- amorphous InGaZnO4, O atom (bonded to 1 In and 3 Zn; 2.63 Å from the defect) at interstitial H (charge -1; as H on metal; nearest metals In at 1.9 Å, Zn at 2.1 Å, Ga at 2.1 Å, Zn at 2.3 Å and In at 3.1 Å): r2SCAN (remark: such values missed their lab check; a learned potential made the glass; usually not the lowest form at this charge) ¹⁷O quadrupolar coupling constant C_Q -2.39 MHz, quadrupolar asymmetry parameter η_Q 0.76